| formula | space group | case | functional | remark | result |
|---|---|---|---|---|---|
| WReO6 | - | sheet, +1% biaxial strain in its plane | DFT (PBEsol) | doubtful | mean distance to the nearest neighbour 1.803 Å; shortest distance from O to its first shell of neighbours 1.677 Å |
| hafnium titanate | Cmmm, orthorhombic | fixed GeTiO₄ cell | DFT (PBEsol) | - | mean distance to the nearest neighbour 1.893 Å; mean distance from the Hf site to its 6 nearest neighbours 1.987 Å |
| HfCoSi | F-43m, cubic | fixed VCoSi cell | DFT (PBEsol) | - | mean distance to the nearest neighbour 2.322 Å; mean distance from the Hf site to its 4 nearest neighbours 2.322 Å |
| Sn₂HfTe₄Se₂ | - | atomically thin sheet, fixed Sn₂GeTe₄Se₂ cell | r2SCAN meta-GGA | - | mean distance to the nearest neighbour 2.786 Å; height between the outermost atoms 3.714 Å; mean distance from the Hf site to its 6 nearest neighbours 2.808 Å |
| Cd₄Hg₂SSe₅ | P3m1, trigonal | under uniaxial strain of +1% in the [0001] direction, other dimensions fixed | r2SCAN meta-GGA | - | mean distance to the nearest neighbour 2.643 Å; shortest distance from Hg to its first shell of neighbours 2.619 Å; longest distance from Hg to its first shell of neighbours 2.698 Å |
| ilmenite-type MnNiO3 | R-3 | -2.4% biaxial strain in the (11-20) plane, other dimensions held | DFT (PBEsol) | - | mean distance to the nearest neighbour 1.847 Å; shortest distance from Mn to its first shell of neighbours 1.830 Å; longest distance from Mn to its first shell of neighbours 1.925 Å |
| WMoO₆ | Cmcm, orthorhombic | (001) biaxial strain, ε_∥ = -4.5%, ε_⊥ = 0 | DFT (PBEsol) | - | mean distance to the nearest neighbour 1.780 Å; longest distance from Mo to its first shell of neighbours 1.885 Å |
| Pb₂HfTiO₆ | Fm-3m, cubic | (001) biaxial strain, ε_∥ = +2.25%, ε_⊥ = 0 | DFT (PBEsol) | - | mean distance to the nearest neighbour 2.166 Å; shortest distance from Pb to its first shell of neighbours 2.869 Å; longest distance from Pb to its first shell of neighbours 2.901 Å |